| compound | space group | functional | lattice constant a [Å] | lattice constant b [Å] | cell length c [Å] | crystallographic density D_x [g/cm^3] | average nearest-neighbor distance [Å] | average distance from Ni to its 6 nearest neighbors [Å] |
|---|---|---|---|---|---|---|---|---|
| CoNiGeSi | Pmm2 | DFT (PBEsol) | 2.974 | 3.344 | 4.754 | 7.668 | 2.352 | 2.378 |